DFT results

Formula	Symmetry	Case	Functional	Remark	Surface energy σ [J m-2]
hexagonal CaNi4B(11-23)	P6/mmm	NSP calculation	GGA-PBEsol	-	2.10
tetragonal Ru2TaO6(100)	P42/mnm	-	r²SCAN	-	1.59
monoclinic Sc6Cu2O(11-1)	P21/c	-	r2SCAN+rVV10	-	1.74
Ca2AgIO6	Pnnm	(011) surface	r²SCAN	-	0.69
monoclinic Mg2TlSn2As5(123)	C2	-	r²SCAN	-	0.61
tetragonal Ba5Bi2O2(110)	P4/mmm	-	r2SCAN+rVV10	-	0.63
half-Heusler NbIrGe(111)	F-43m	-	r²SCAN	may be polar	2.13
monoclinic Li2W5S12(012)	P2	-	r2SCAN+rVV10	may be polar	0.74
monoclinic GeSi2O6(100)	C2/c	-	r²SCAN	-	0.56
Y5As4Te	Immm	(010) surface	r2SCAN+rVV10	-	0.78
Hf2N	I41/amd	(105) surface	r²SCAN	-	2.47
CuAs2O4	P42/mbc	(310) surface	r2SCAN+U	-	0.21
trigonal Nb10Ge7(20-21)	P-31m	-	r²SCAN	-	2.00
Ca8Ti7TcO24	P-1	(10-1) surface	r²SCAN	-	1.29
orthorhombic CdSnN2 (cadmium tin nitride)	Pna21	(010) face	r²SCAN	may be polar	1.06
cadmium metagermanate ilmenite(0001)	-	-	r²SCAN	-	0.74
monoclinic Mn5Sc3Ti4O16(101)	P2/m	-	r²SCAN	-	1.16
Hf4TiN5	I4/m	(100) surface	r²SCAN	-	2.14
Sr5Bi3	P63/mcm	(11-22) surface	r2SCAN+rVV10	-	0.66
K2PbSnBr2Cl4	P21/c	(10-1) surface	r2SCAN+rVV10	-	0.26
FeZr6Br12	R-3	(13-41) surface	r2SCAN+rVV10	-	0.26
orthorhombic Cs12Ag5BiCuV5Te24(021)	F222	-	r2SCAN+rVV10	-	0.24
tetragonal Rh3Cu2Al4(110)	I4/mmm	-	r²SCAN	-	1.76
monoclinic PbHg5Cd12Se6S12(131)	Cm	-	r2SCAN+rVV10	-	0.41
orthorhombic Ti6Ge5(001)	Ibam	-	r²SCAN	-	1.69
rhombohedral LiAsO3 (lithium metaarsenate)	R3c	(21-31) face	r²SCAN	may be polar	0.92
tetragonal LaBiO2I2(001)	P4mm	-	r2SCAN+D4	-	0.12
Ta3NbAs4	Pmm2	(103) surface	r²SCAN	-	1.89
monoclinic Zr4N2H(101)	C2/m	-	r²SCAN	-	1.93
hexagonal Cu2SiO3(10-11)	P63/mmc	-	r²SCAN	perhaps lowered by a distortion	0.66
orthorhombic K7Cu5Au24(010)	Immm	-	r²SCAN	-	0.34
Sr3ONF	Imm2	(010) surface	r²SCAN	-	0.54